Task: estimate the DFT-LDA result for the (110) surface of chalcopyrite CuInSe2 (space group I-42d) (8.3 Å film).
Answer: electron affinity 4.53 eV
As measured, CuInSe2 (chalcopyrite, I-42d) has an electron affinity of 4.58 eV (300 K).

Task: estimate the HSE06@PBE result for a freestanding sheet of Hf3SSe7Zr (space group Cm) (2 layers).
Answer: electron affinity 4.74 eV

Task: estimate the DFT (PBE) result for the (100) surface of HfO2 (space group Pca21) (10.5 Å film).
Answer: electron affinity 2.81 eV
When HfO2 (phase not stated) is measured, the electron affinity is 2.7 eV.

Q: What does PW91 give for Se(S)[0] in a sheet of B6C3S2Se (36-atom cell) (remark: doubtful)?
A: The electron affinity is 3.62 eV.

Task: estimate the PBE+D3(BJ) result for a freestanding sheet of BrClN2Ti2 (space group Pmm2) (1 layer) (remark: doubtful).
Answer: electron affinity 5.53 eV

Task: estimate the DFT-LDA result for the (100) surface of GaIn2P3 (space group Imm2) (8.0 Å film).
Answer: electron affinity 4.26 eV

Task: estimate the DFT (PBE) result for the (11-20) surface of AlGaN2 (space group P3m1) (6.3 Å film).
Answer: electron affinity 3.53 eV

Task: estimate the PBE+D3 result for the (11-20) surface of Al5PAs4 (space group R3m) (8.0 Å film).
Answer: electron affinity 4.35 eV

Task: estimate the r2SCAN meta-GGA result for the (11-20) surface of In5P3Sb2 (space group R3m) (8.7 Å film).
Answer: electron affinity 3.82 eV

Task: estimate the DFT-LDA result for a freestanding sheet of AsGa2I (space group Cm) (1 layer) (remark: doubtful).
Answer: electron affinity 4.51 eV

Q: What does HSE06@PBE give for the (110) surface of cubic BAs (space group F-43m) (15.3 Å film)?
A: The electron affinity is 4.36 eV.

Q: What does DFT (PBEsol) give for the (100) surface of MgZn2SeTe2 (space group Imm2) (4.3 Å film)?
A: The electron affinity is 3.17 eV.

Task: estimate the DFT (PBEsol) result for a sheet of SnPt2SSe5 (space group Cm) (1 layer) (remark: doubtful).
Answer: electron affinity 4.51 eV

Task: estimate the DFT-LDA result for the (100) surface of Si3Sn (space group Pmma) (6.0 Å film, hydrogen-capped).
Answer: electron affinity 3.67 eV

Q: What does RPBE give for the (11-20) surface of Cd2HgS2Se (space group P3m1) (6.4 Å film)?
A: The electron affinity is 3.82 eV.

Task: estimate the r2SCAN meta-GGA result for the (11-20) surface of HfS6Zr2 (space group P-3m1) (7.0 Å film).
Answer: electron affinity 4.73 eV